Formula  Case  Theory  Harmonic wavenumber (64-site cell, one k-point) [cm-1]
c-Si  S-Cl pair (S_Si–Cl_i), charge +1, Cs symmetry, local vibrational mode: the only one, mainly a stretch of Si-Cl  PBEsol at r²SCAN's lattice  519